DFT results

With DD-PBE0 on HSE06 geometries, we obtain for a Mg_Ga-In_Ga pair in hexagonal gallium nitride (charge 0, spin 1/2, about C1 symmetry, nucleus: Ga with 4 N at 1.91 to 1.96 Å, 1.91 Å from the atom with the most spin, the highest in isotropic coupling's size of 3 such) (remark: may not be the lowest state of this charge; the cell is far too small for this state; sensitive to the k-mesh) a CQ(⁶⁹Ga) of -11.5 MHz and a spin-up minus spin-down electron count in the atom's Voronoi cell of -0.002 electrons.
Calculations on the reaction GeH3SiH3(g) + H* → GeH3* + SiH4(g) (exchange with a surface group; the two bonds swap partners) at a surface Sn atom next to Ge on H-covered Ge(001)-2×1 (2.56 nm² cell) with transition-state theory on r²SCAN+rVV10 (remark: not checked against measurements) yield a log10 r (r in s⁻¹ per free site), from the gas phase at 1 Torr and 300 °C of -10.0, a log10 r (r in s⁻¹ per free site), from the gas phase at 1 Torr and 400 °C of -8.2, a log10 r (r in s⁻¹ per free site), from the gas phase at 1 Torr and 500 °C of -6.8, a log10(k/s⁻¹) from the adsorbed state at 300 °C of -1.5, a log10(k/s⁻¹) from the adsorbed state at 400 °C of 0.6 and a log10(k/s⁻¹) from the adsorbed state at 500 °C of 2.2.
With DD-r²SCAN, we obtain for Bi on Ge's site next to S on Ge's site in diamond-cubic Ge (Fd-3m) (net spin 0 μB at charge +1 and 1 μB at charge 0) (remark: it has rearranged away from the named sites; one charge is never the lowest (negative U); the carrier changes its orbital on the way; from an extrapolated curve; such barriers missed their lab check, and real ones can be far lower) a classical electron trapping barrier from configuration-coordinate potential energy curves, defect charge +1 before capture of 0.01 eV, a Marcus activation energy for electron capture by the defect in charge state +1 of 0.02 eV, a classical hole trapping barrier from configuration-coordinate potential energy curves, defect charge 0 before capture of 0.07 eV and a hole capture barrier from Marcus theory (initial charge state 0) of 0.16 eV.
Calculations on a W_Hf-Mg_Hf pair in HZO (HfZrO₄) (Pc, monoclinic) (polar orthorhombic phase, Hf and Zr in alternate (001) planes, charge -2, spin 1, about C1 symmetry, nucleus: W with 7 O at 2.02 to 2.29 Å, part of the defect and with the most spin) with PBEsol on HSE06 geometries yield a spin-up minus spin-down electron count in the atom's Voronoi cell of 1.373 electrons.